First-principles data

The (001) surface of Hf2VC3 in I4/mmm (13.3 Å film) was studied in PBEsol+DMFT, where its calculated bandgap equals 0.00 eV.
Within HSE06, a (10-10) slab of Hf3IrAu2Al3 intermetallic in P-62m (11.6 Å thick) is found to have a calculated bandgap of 0.00 eV.
In2MnZr2S6 in C2/m was studied in PBEsol+DMFT (remark: not the ground state), where its calculated bandgap equals 0.95 eV.
Within HSE06, Fe4Ga4HfIr4Ti2Zr in I-42m is found to have a calculated bandgap of 1.28 eV.
The (100) surface of RbCa2Cl5 in Immm (8.4 Å film) was studied in BLYP+D3(BJ), where its calculated bandgap equals 4.83 eV.
Within HSE06, CsRbPdH4 in P-4n2 is found to have a calculated bandgap of 4.26 eV.
the vanadium tungsten silicide V2WSi6 in C222 was studied in r2SCAN+rVV10, where its calculated bandgap equals 0.00 eV.
Within HSE06, the Pb5S4Se(110) surface in I4/m (13.3 Å thick) is found to have a calculated bandgap of 1.77 eV.
A (001) slab of palladium arsenide Pd4As in P-421c (5.7 Å thick) was studied in HSE06, where its calculated bandgap equals 0.00 eV.
Within r2SCAN, Hf3Cu intermetallic in P4/mmm is found to have a calculated bandgap of 0.00 eV.
the BaCl2O6(010) surface in Fdd2 (10.0 Å thick) was studied in HSE06, where its calculated bandgap equals 7.11 eV.
Within HSE06, V4MoWNi2 intermetallic in Cmmm is found to have a calculated bandgap of 0.00 eV.